DFT results

MoO(OH) (space group Pmn21), temperature: 300, mass of: H, mass: 16.0 by Boltzmann equation in r²SCAN+U, with H's mass set to 16 → mean width of the phonons, as a share of their frequency, at 300 K by the Boltzmann equation in r2SCAN+U, with one element's mass changed 1.03 %, share of the lattice thermal conductivity that is tunnelling between modes at 300 K by the Boltzmann equation in r2SCAN+U, with one element's mass changed 0.66 %, share of the heat-carrying phonons' scattering that is by four-phonon collisions at 300 K by the Boltzmann equation in r2SCAN+U, with one element's mass changed 5.4 %, free path beyond which half of the heat is carried at 300 K by the Boltzmann equation in r2SCAN+U, with one element's mass changed 65.9 nm